Crystal  Space group  Case  Functional  Remark  Result
hexagonal CuIn6Sb2  P-62m  P-62m ordered phase, 42% dissimilar pairs  BEEF-vdW  -  DOS within ~0.4 eV of EF 0.455 states/eV per atom
V4Cd5O12  C2/c  on the lattice of V4Mn5O12  PBEsol  -  DOS within ~0.4 eV of EF 0.484 states/eV per atom; spin polarization near EF 82.88 %; largest atomic spin magnetic moment 1.164 μB
Ti2WMoCo8  P3m1  -  AM05  -  DOS within ~0.4 eV of EF 1.443 states/eV per atom; spin polarization near EF -11.92 %; largest atomic spin magnetic moment 0.815 μB
cubic ScCu7O12  Im-3  ε_biax = -1.5% in the (110) plane  PBEsol  -  DOS within ~0.4 eV of EF 0.424 states/eV per atom; strain-induced change in total energy 4.477 meV atom⁻¹; mean in-plane stress σ∥ (positive = tensile) -4.632 GPa
orthorhombic PuRu2Si2  Fmmm  under biaxial strain of +3.6% in the (001) plane, other dimensions fixed  PBEsol  not the ground state  DOS within ~0.4 eV of EF 1.806 states/eV per atom; largest atomic spin magnetic moment 4.960 μB; strain-induced change in total energy 45.87 meV atom⁻¹; mean in-plane stress σ∥ (positive = tensile) 11.87 GPa
L10-ordered MnGa  -  -  OFR2  not the ground state  DOS within ~0.4 eV of EF 1.206 states/eV per atom; largest atomic spin magnetic moment 2.503 μB
tetragonal triiron boride (Fe3B)  I-42m  ε_biax = -3.6% in the (100) plane  MVS  -  DOS within ~0.4 eV of EF 0.526 states/eV per atom; spin polarization near EF -34.07 %; largest atomic spin magnetic moment 2.485 μB
orthorhombic Sm2YMn4Sn4  Immm  -  HSE06  -  DOS within ~0.4 eV of EF 0.436 states/eV per atom; spin polarization near EF -1.72 %; largest atomic spin magnetic moment 5.916 μB
Sr3TiFe2O9  P4/mmm  -  r2SCAN  -  DOS within ~0.4 eV of EF 0.109 states/eV per atom; spin polarization near EF 26.26 %; largest atomic spin magnetic moment 3.409 μB
monoclinic Nb3VSe10  Pm  -  r2SCAN  -  DOS within ~0.4 eV of EF 0.192 states/eV per atom
W3VSi8  Cmmm  -  PBEsol  -  DOS within ~0.4 eV of EF 0.243 states/eV per atom
monoclinic Mo2As2P  Cm  -  MVS  -  DOS within ~0.4 eV of EF 0.249 states/eV per atom
tetragonal ZrNbPd12Sb2  I4/mmm  -  r2SCAN+SOC  -  DOS within ~0.4 eV of EF 0.461 states/eV per atom
monoclinic ordered Ga0.5Al0.5As0.125P0.125Sb0.75  Cm  -  WC  -  DOS within ~0.4 eV of EF 0.060 states/eV per atom
trigonal WMo2O8  P-3m1  ε_biax = +3% in the (001) plane  HSE06  -  DOS within ~0.4 eV of EF 0.227 states/eV per atom
trigonal ordered ZrS0.5Se1.25Te0.25  P3m1  ε_biax = -1.5% in the (0001) plane  MS-B86bl  -  DOS within ~0.4 eV of EF 0.187 states/eV per atom